Formula  Space group  Functional  Remark  Alloy formation enthalpy from the Imm2 parent compounds Mg3STe2 and Mg3SeTe2 [meV atom⁻¹]
Mg6SeSTe4  Cm  WC  doubtful: it includes the strain energy of another functional's geometry  0.496